{"formula": "amorphous Si2N2O network", "case": "reaction Si-N + HF → Si-F + H-N of one molecule with one Si-N bond, attack on Si bonded to 3 N and 1 O, cleaving one 1.63 Å bond to N that bridges 2 Si at 126°, site chosen for low TS energy", "xc": "PBE0-D3(BJ) on r2SCAN+rVV10 geometries", "remark": "a learned potential made the glass", "computed gamma-point energy gap of the simulation cell before exposure to the molecule [eV]": 4.96}